Calculated properties

We ran PBE on In1 Sb1 Te3 (Cc) and found that its mass per unit volume is 5.344 g/cm3, its average nearest-neighbor distance ⟨dNN⟩ is 2.839 Å, its lattice constant a is 11.97 Å, its b lattice parameter is 8.166 Å, its lattice constant c is 8.135 Å and its β (conventional cell) is 104.5 deg.